First-principles data

HSE06 hybrid DFT predicts that the Ti_{In}-Oᵢ complex in bixbyite indium sesquioxide (Ia3̄) (charge 0, spin 1/2, on the In site with 6 O at a mean 2.19 Å, about C1 symmetry, nucleus: In with 6 O at 2.12 to 2.20 Å, 3.76 Å from the atom with the most spin) (remark: this charge is never the stable one; the isotropic part lacks core polarization) has a ¹¹⁵In isotropic hyperfine constant of -47.2 MHz and an axial component of the ¹¹⁵In hyperfine tensor, (A∥ − a_iso)/2 of 1.98 MHz.